{"formula": "interstitial N at the 52.2° Σ75 asymmetric GB in bcc Mo with (3 -4 0)/(2 -11 10) planes", "case": "MLIP stability rank 1/147 (rank 1 most stable), solute coverage 0.67 atoms/nm²", "xc": "RPBE", "remark": "not checked against measurements", "segregation energy relative to the most stable bulk Mo site (negative = bound) [eV]": -1.94}